DFT results

Formula & Case & Method & Remark & Initial-state O 1s core-level binding energy shift relative to the O average in the defect-free film [eV] & O 1s BE shift (initial state only, same atom, defective minus pristine) [eV] \\
\hline
low-density non-crystalline InGaZnO$_4$ (mass density 4.75 g/cm³) & O atom (bonded to 2 In and 1 Ga; to 1 In, 1 Ga and 1 Zn without the defect; 3.63 Å from the defect) at an O vacancy (charge +2; the missing O was bonded to 2 In and 1 Ga; nearest metals Ga at 2.0 Å, In at 2.4 Å, Zn at 2.8 Å, Ga at 2.8 Å and In at 2.8 Å) & r2SCAN & not checked against measurements; a learned potential made the glass; includes a lasting rearrangement of the glass; without the cell's charged background, about 0.2 eV higher per unit of positive charge; with the core hole its sign may differ & -0.40 & -0.42 \\